## alpha-Al2O3 (R-3c), point defect P_Al, relaxed off-site P configuration, -2 charge state
PBEsol (partly with r²SCAN force constants) + T-matrix results
remark: not checked against measurements; the defect's scattering is probably a little low; a charged defect's resonance can depend on the cell's size
lowest phonon resonance frequency (sharp or broad resonance) in the scattering phase shifts: 3.9 THz

## near-interface V_Ga, fully strained (pseudomorphic) In0.5Ga0.5As on InP(001), 5.2 Å into the In0.5Ga0.5As from interface 1, at a site bonded to 4 As, Fermi level at the VBM of In0.5Ga0.5As, against α-Ga
HISS results
remark: one site in one model; a broken-symmetry spin state; a hybrid's energy for a metal is a doubtful reference; not checked against measurements
formation energy of the -1 charge state: 4.71 eV

## a-InGaZnO4 at a low density of 5.24 g/cm³, O atom (bonded to 2 In and 1 Ga; 2.94 Å from the defect) at an O vacancy with one H 2.3 Å away (charge +1; as H on metal; the missing O was bonded to 1 In, 1 Ga and 1 Zn; the metals nearest to the vacant site are In at 2.1 Å, Zn at 2.4 Å, Ga at 3.3 Å, In at 3.5 Å and Zn at 3.7 Å)
r2SCAN results
remark: such values missed their lab check; a learned potential made the glass; includes a lasting rearrangement of the glass
¹⁷O quadrupolar coupling constant C_Q: 5.38 MHz
asymmetry parameter of the nuclear quadrupole interaction: 0.72

## wurtzite GaN (P63mc), As_N–Zn_Ga pair, charge 0, spin 1/2, about Cs symmetry, nucleus: Ga with 4 N at 1.93 to 1.95 Å, 5.0 Å from the atom with the most spin, mean of 2 alike
DD-PBE0 on HSE06 geometries results
remark: the isotropic part lacks core polarization
gallium-69 contact hyperfine constant: 11.0 MHz
Ga-69 dipolar hyperfine constant A_dip (A∥ = A_iso + 2A_dip): 2.09 MHz

## non-crystalline In–Ga–Zn oxide with [In]:[Ga]:[Zn] = 1:1:2, H atom (neighbours Zn at 1.63 Å (which has 3 O), In at 1.87 Å (5 O); nearest O at 2.48 and 2.49 Å) at interstitial H (charge -1; as H on metal; nearest metals Zn at 1.6 Å, In at 1.9 Å, Ga at 2.5 Å, Ga at 3.0 Å and Ga at 3.4 Å)
LAK on r²SCAN geometries results
remark: such values missed their lab check, which had only other elements; a learned potential made the glass; usually not the lowest form at this charge; includes a lasting rearrangement of the glass
nuclear quadrupole coupling constant C_Q of ²H: 0.073 MHz
asymmetry parameter of the nuclear quadrupole interaction: 0.25

## amorphous Ga-Zn oxide (Ga:Zn = 2:1), Ga atom (bonded to 4 O; 3.96 Å from the defect) at an O vacancy holding one H (charge +1; as H on metal; the missing O was bonded to 2 Ga and 1 Zn; nearest metals Ga at 2.1 Å, Zn at 2.4 Å, Ga at 2.5 Å, Ga at 2.6 Å and Zn at 3.2 Å)
r2SCAN results
remark: such values missed their lab check; a learned potential made the glass
C_Q(⁷¹Ga): 9.2 MHz
asymmetry parameter of the nuclear quadrupole interaction: 0.55

## HfZrO4 (Pc), vacancy of O next to a vacancy of Zr, on the O site with 2 Hf + 1 Zr neighbours at a mean 2.11 Å, net spin 1 μB at charge +1 and 0 μB at charge 0, in a metastable form at charge 0
HISS results
remark: the host also self-traps holes; from an extrapolated curve; such barriers missed their lab check, and real ones can be far lower
E_b,p (classical, CC diagram, q = 0 before capture): 0.03 eV

## gaseous Ta(NtBu)F3, name: (tert-butylimido)trifluorotantalum
binary-encounter-Bethe (BEB) theory on G0W0 levels//ωB97X-D3(BJ) results
remark: not checked against measurements
total ionization cross section at an incident electron energy of 100 eV: 20.6 Å²
total ionization cross section at an incident electron energy of 200 eV: 17.2 Å²
total ionization cross section at an incident electron energy of 500 eV: 10.6 Å²
total ionization cross section at an incident electron energy of 1000 eV: 6.53 Å²

## TiN(111), with a full layer of O in the places of the next N, band of the skeletal bend at Ti bonded to three N and three O (mixed with the motion of the slab's own bonds; 5 modes per cell), 0.9 nm² cell
r²SCAN+rVV10 results
remark: such values missed their lab check in r2SCAN+rVV10; an idealized termination; less sure, as it couples to atoms that were held
mean harmonic wavenumber weighted by IR intensity: 328 cm-1

## amorphous Si3N4 surface bearing 4.3 fluorine atoms and 4.3 NH groups per square nanometer, etch step (*N)3SiF + H(g) → (*N)2SiHF + *N• (H• breaking the Si-N back bond, from the Si side), initial Si coordination: F at 1.58, N at 1.73, N at 1.77, N at 1.80 Å, bond broken: 1.80 Å, lateral cell area 1.16 nm²
RPBE//r²SCAN+rVV10 results
remark: r2SCAN+rVV10 missed its lab check on barriers; a lower path may exist; its edge-sharing tetrahedra may be unusually reactive; one patch of a glass that a learned potential made; one site of one small amorphous model; semilocal DFT tends to lower or remove radicals' barriers; the surface is metastable, as it has a lower form
activation barrier relative to the adsorbed reactants: 0.36 eV
E(TS) − E(separated reactants): 0.35 eV
reverse barrier height: 0.98 eV
largest energy rise from any state to a later one on the reaction profile (overall barrier): 0.36 eV

## [Te(H2PO4)(OH)3] in aqueous solution, seesaw, singlet, ligand bound by 1 phosphoryl O, protonated at phosphoryl O ×2; ligand, in any protonation state: phosphate
B3LYP-D4/C-PCM with no outer waters results
harmonic frequency of the highest-energy normal mode: 3722 cm-1

## non-crystalline In–Ga–Zn oxide with [In]:[Ga]:[Zn] = 2:3:1, O atom (bonded to 1 In and 2 Ga; to 2 In and 2 Ga without the defect; 3.19 Å from the defect) at an O vacancy (charge +2; the missing O was bonded to 3 In; nearest metals In at 2.2 Å, In at 2.4 Å, In at 2.7 Å, Ga at 2.8 Å and Zn at 3.3 Å)
r2SCAN results
remark: not checked against measurements; a learned potential made the glass; without the cell's charged background, about 0.2 eV higher per unit of positive charge; with the core hole its sign may differ
initial-state O 1s core-level binding energy shift relative to the O average in the defect-free film: 0.25 eV
O 1s binding energy shift in the initial-state approximation, relative to the same atom without the defect: -0.34 eV

## amorphous In-Ga oxide (In:Ga = 1:1), O atom (bonded to 2 In and 1 Ga; 2.61 Å from the defect) at interstitial H (charge +1; as a hydroxyl; nearest metals Ga at 2.4 Å, In at 2.6 Å, In at 2.6 Å, In at 2.7 Å and In at 2.9 Å)
r2SCAN results
remark: not checked against measurements; a learned potential made the glass; without the cell's charged background, about 0.2 eV higher per unit of positive charge; with the core hole its sign may differ
initial-state O 1s core-level binding energy shift relative to the O average in the defect-free film: -0.40 eV
O 1s binding energy shift in the initial-state approximation, relative to the same atom without the defect: 0.16 eV

## fluorinated wurtzite ZnO(10-10) slab, 11.9 F per nm², surface Zn atom (bonded to 2 F and 3 O; 1.3 Å below the adsorbate-free surface's top heavy atom) beside reacted XeF2 (split into FXe (on O) and F (on Zn)), adsorbed at an areal density of 0.75/nm²
r²SCAN on r²SCAN+rVV10 geometries results
remark: the surface is metastable, as it has a lower form; other products may be lower
Bader charge on Zn in the ground state: 1.41 e
Bader atomic charge q(Zn) in the core-hole final state, hole charge counted: 1.99 e

## 4H-SiC, Be_Si–Sc_Si pair, 4H polytype, charge -1, C1 symmetry, local vibrational mode: the only one, mostly of atoms other than the defect's Be, in a phonon gap
r2SCAN results
remark: its lab check passed, but had no case like this; the structure may be metastable in r2SCAN; the structure changed as it relaxed
ω_harm: 702 cm-1
harmonic frequency calculated in the 96-atom host supercell with one k-point: 696 cm-1
ω_harm (one ¹²C → ¹³C, 1.82 Å from defect Be): 690 cm-1

## Ru(cyclo[C(CHCH3)CHCHCHCH]) adsorbed on Ru/Si-terminated CsCl-type RuSi(110) precovered with 12.3 Si per nm², 0.97 nm² of surface per periodic cell
rev-vdW-DF2 results
remark: the surface itself rearranges
nearest-neighbour Ru_ads–Si_surf distance: 2.29 angstrom
shortest adsorbate-surface Ru-Ru bond length: 3.09 angstrom
nearest-neighbour C_ads–Si_surf distance: 1.97 angstrom
longest C–C bond in the adsorbed species: 1.53 angstrom
max. Ru-C bond length (adsorbate): 2.48 angstrom